HSE06 predicts that a Mg dopant on a Ti site in rutile titania (charge -1, spin 1/2, about Cs symmetry, nucleus: Ti with 6 O at 1.84 to 2.08 Å, 2.08 Å from the atom with the most spin) (remark: this charge is never the stable one) has a principal ⁴⁷Ti hyperfine value (smallest in size) of 3.13 MHz, a principal ⁴⁷Ti hyperfine value (middle in size) of 3.53 MHz, a principal ⁴⁷Ti hyperfine value (largest in size) of 3.83 MHz and a core-polarization part of the isotropic ⁴⁷Ti hyperfine coupling of -0.98 MHz.